Computed values

| formula | symmetry | case | theory | result |
|---|---|---|---|---|
| Y3SbTe2 | No. 12 | - | PBEsol | E_form -1.36 eV atom⁻¹ |
| Hf2BN | No. 63 | dilute S dopant | r²SCAN | enthalpy of solution of S substituting for N -1.27 eV; solution energy of S on the N site at saturation 2.24 eV; volume change per S atom substituting for N 11.7 Å³ |